Computed values

Crystal; System; Theory; Remark; Isotropic hyperfine coupling constant a_iso for ¹¹⁵In [MHz]; Anisotropic ¹¹⁵In hyperfine interaction constant b (A∥ = a + 2b) [MHz]
bixbyite In2O3; N–N defect pair (NO–NO), charge +2, spin 1, about C2 symmetry, nucleus: In with 4 O at 2.10 to 2.14 Å and 2 N at 2.25 Å, 2.25 Å from the atom with the most spin; DD-PBE0 on HSE06 geometries; the isotropic part lacks core polarization; -139; 10.5